DFT results

- FeAg7 [I4/mmm]: PBEsol (remark: doubtful) D(E) averaged from about 0.4 eV below to about 0.4 eV above E_F 0.689 states/eV per atom
- WHfS2Te2 [P-3m1], -1% biaxial strain in the (0001) plane: r2SCAN+D3(BJ) D(E) averaged from about 0.4 eV below to about 0.4 eV above E_F 0.425 states/eV per atom, ⟨σ_∥⟩ (tension positive) -2.012 GPa
- RuPd3Ir2Si3 [Ima2]: HSE06 D(E) averaged from about 0.4 eV below to about 0.4 eV above E_F 0.455 states/eV per atom
- HfZrTi2Ni4Si4 [Cm]: r2SCAN D(E) averaged from about 0.4 eV below to about 0.4 eV above E_F 0.594 states/eV per atom
- Sr3Au6Zn3AlGa2 [F222]: r2SCAN D(E) averaged from about 0.4 eV below to about 0.4 eV above E_F 0.431 states/eV per atom
- PdCrSe4 [P2/m], no spin: LDA D(E) averaged from about 0.4 eV below to about 0.4 eV above E_F 0.884 states/eV per atom
- Zr5Se8 [R-3m], on the lattice of Zr5S8: vdW-DF3-opt2 D(E) averaged from about 0.4 eV below to about 0.4 eV above E_F 0.386 states/eV per atom
- WV2MoSe8 [Cm], -0.8% biaxial strain in the (100) plane: vdW-DF-cx D(E) averaged from about 0.4 eV below to about 0.4 eV above E_F 0.417 states/eV per atom